When K3RbNa4Te4 (P-43m, no. 215) is calculated with GGA-PBEsol, the conduction-band effective mass is 0.25 mₑ.